With r2SCAN+rVV10, we obtain for MoRh₃Al₂ (space group P4/mmm) a volume of 13.5 Å³/atom.
With r²SCAN, we obtain for a neutral Lu vacancy (V_{Lu}) in zircon-type LuCrO₄ (36-atom supercell, referenced to the pure elements) (remark: doubtful) a formation energy of 8.83 eV.
With r2SCAN-L, we obtain for a (110)-oriented RuPd₅GeSi₂ surface (space group Amm2) (6.9 Å thick film) a theoretical band gap of 0.00 eV.
Calculations on a neutral Te-on-S antisite (site 4 of 5) in Hf2Zr2S5Te3 (space group P1) (24-atom cell, from the pure elements) with rev-vdW-DF2 yield a formation energy of 1.55 eV.
Calculations on Sc₆FeSe₂ (space group P6̄2m) with PET-OMat-S (machine-learned potential) (remark: without LO-TO splitting) yield a highest zone-center phonon of 252 cm-1.
Calculations on SrMg₅Te₂Se₄ (space group C2) with GGA-PBEsol yield a volume of 23.7 Å³/atom.
Calculations on neutral interstitial H (Hᵢ) in Sr₂PtPd₃ (space group R3̄m) (24-atom host supercell) with rev-vdW-DF2 yield a density of states within about 0.4 eV of the Fermi level of 0.500 states/eV per atom.
Calculations on Ti₃AgAl₄ (space group P2/m) with EAM (force field) yield a bulk modulus of 67 GPa.
Calculations on Li₄YLu₃Pt₄Ge₄ (space group P4̄3m) with r²SCAN yield a volume of 16.6 Å³/atom.
With r2SCAN+SOC, we obtain for Bi substituting for Si in Nb5Si3 (space group P63/mcm) (1 in 12) (remark: doubtful: the average over energy may be far from the value at the Fermi level itself, and can even change the other way) a density of states within about 0.4 eV of the Fermi level of 0.552 states/eV per atom.
With r²SCAN, we obtain for a neutral Hf vacancy (V_{Hf}) (site 2 of 2) in Hf₂GeSiO₈ (space group C2) (24-atom host supercell) a mean outward shift of the defect site's first shell of neighbours of 0.137 Å and a largest shift of a host atom of 0.278 Å.
With GGA-PBEsol, we obtain for a substitutional In impurity at the Ga site (In_{Ga}) (next to 4 N) in Ga₂AlN₂P (space group P3m1) (1/8 substitution) a density of states within about 0.4 eV of the Fermi level of 0.086 states/eV per atom.
With r²SCAN, we obtain for Tl₄CdHgSe₄ (space group P2/m) a shear modulus (Hill average) of 4.89 GPa, a Young's modulus (Hill average) of 13.28 GPa, an energy of mixing from Tl2HgSe2 and Tl2CdSe2 in the Pbam structure of 0.112 meV/atom, a Poisson's ratio (Hill average) of 0.359, a longitudinal speed of sound in a polycrystal of 1.696 km/s and a transverse speed of sound in a polycrystal of 0.796 km/s.
Calculations on ScPtNiGa (space group P6₃mc) with HSEsol yield a density of states within about 0.2 eV of the Fermi level of 0.535 states/eV per atom.
With r²SCAN, we obtain for ordered CaZn₀.₇₅Cd₀.₂₅ (space group Fmmm) a lattice constant a of 7.494 Å, a lattice constant b of 7.294 Å, a lattice constant c of 14.81 Å, a density of 3.848 g/cm³, a mean distance to the nearest neighbour of 3.186 Å and a mean distance from Cd to its 8 nearest neighbours of 3.230 Å.
Calculations on a (0001)-oriented Au₂Sb surface (space group P6₃/mmc) (8.6 Å thick film) with TM yield a theoretical band gap of 0.00 eV.
Calculations on a (010)-oriented Na₄GaI₅ surface (space group C2/m) (9.1 Å thick film) with vdW-DF2 (remark: doubtful: it includes the strain energy of another functional's geometry) yield a surface energy of 0.28 J/m2.
With r²SCAN, we obtain for Ba2SrCaSe3S (space group P1) a formation energy of -2.35 eV/atom.
Calculations on YScMn₂CSi₂ (space group Cm) with HSE yield a density of states within about 0.2 eV of the Fermi level of 0.447 states/eV per atom, a spin polarisation near the Fermi level of 17.48 % and a largest spin moment on one atom of 2.682 μB.
Calculations on a (100)-oriented PdFeOTe surface (space group P4/nmm) (5.8 Å thick film) with GGA-PBEsol yield a work function of 4.53 eV.
Calculations on a (010) thin film of Nb₃Pd (film thickness ~9 Å, {110}-oriented with respect to the parent cubic axes, Zr in place of the outermost Nb) with HSE yield a work function of 4.14 eV.
With HSE, we obtain for a (010)-oriented CaH₂F₄ surface (space group Fddd) (7.5 Å thick film) an electron affinity of 1.13 eV.
With vdW-DF-C09, we obtain for a neutral P-on-Ti antisite in Ti4P3 (space group I-43d) (28-atom cell, P-rich) (remark: doubtful: it includes the strain energy of another functional's geometry) a formation energy of 0.65 eV.
With r²SCAN, we obtain for Co₂₅Pb₂ (space group R3̄m) (distant dopant pair) a shortest distance between the two Pb atoms of 4.430 Å.